At the DFT (r2SCAN) level, Ra2MgPoO6 [Fm-3m, no. 225] shows a field gradient Vzz (Ra) of 0.00 ×10²¹ V/m², a field gradient Vzz (Mg) of 0.00 ×10²¹ V/m², a field gradient Vzz (Po) of 0.00 ×10²¹ V/m², a field gradient Vzz (O) of 12.8 ×10²¹ V/m², a field gradient's asymmetry (O) of 0.00 and a quadrupole coupling size (O) of 7.93 MHz.

According to DFT (r2SCAN), Mn4Ni15Ga [P4/mmm, no. 123] has a field gradient Vzz (Ga) of 0.03 ×10²¹ V/m².

At the DFT (r2SCAN) level, Na5Sn2 [R-3m] shows a field gradient Vzz (Sn) of 8.46 ×10²¹ V/m² and a field gradient's asymmetry (Sn) of 0.00.

At the DFT (r2SCAN) level, Ti10CoAs5 [I422] shows a field gradient Vzz (Co) of 5.49 ×10²¹ V/m², a field gradient's asymmetry (Co) of 0.01, a quadrupole coupling size (Co) of 55.8 MHz and a highest NQR line (Co) of 11.9 MHz.